DFT results

LAK run on pseudocubic Si3P4 in P-43m finished: volume = 19.3 Å³/atom
r2SCAN+U with 2 eV on Cr run on CrSr3O5 in P4/ncc, element: O, u: Cr 2 finished: energy of a vacancy of O in a face = 3.02 eV
r²SCAN run on RbGa3O5 in R-3c finished: shear modulus = 78 GPa, Young's modulus = 202 GPa
DFT-LDA run on AgCu4Lu in F-43m finished: net magnetic moment = 0.00 μB/atom
r²SCAN run on Ti4Ga2N3 in R-3m finished: density = 5.72 g/cm³, cohesive energy = 5.76 eV/atom, states at Fermi level = 0.327 per eV per atom
r²SCAN run on Cu2Ta4O11 in P21/c finished: volume = 12.2 Å³/atom
r²SCAN run on RuAuAl2 in P4/mmm, (102) surface finished: work function = 4.85 eV
r²SCAN run on LaTh in P4/mmm, (101) surface finished: surface energy = 0.87 J/m2